Simulation summary

Task: estimate the r2SCAN+rVV10 with HSE06 band edges result for Ga2Te5(101) (I4/m) on Ca3SiO(100) (Pnma).
Answer: VBM of Ga2Te5 relative to Ca3SiO -0.790 eV and CBM of Ga2Te5 relative to Ca3SiO 0.151 eV

Q: What does r2SCAN+rVV10 with HSE06 band edges give for Li2O(111) (Fm-3m) on BaSnO3(110) (Pm-3m)?
A: The VBM of Li2O relative to BaSnO3 is 1.98 eV and the CBM of Li2O relative to BaSnO3 is 6.06 eV.

Q: What does r2SCAN+rVV10 with HSE06 band edges give for P43212 Y2Ge2O7(100) on F-43m BeS(111)A, fit 3?
A: The VBM of Y2Ge2O7 relative to BeS is -1.57 eV and the CBM of Y2Ge2O7 relative to BeS is 0.186 eV.

Q: What does r2SCAN+rVV10 with HSE06 band edges give for CuGaS2(110) (I-42d) on ScNiSb(110) (F-43m)?
A: The VBM of CuGaS2 relative to ScNiSb is -0.908 eV and the CBM of CuGaS2 relative to ScNiSb is 0.915 eV.